formula; theory; CIE 1976 lightness; CIE a*; CIELAB b* (+ yellow, − blue); CIE 1976 a,b chroma
B2 CdSc; r2SCAN; 75; -1; 5; 5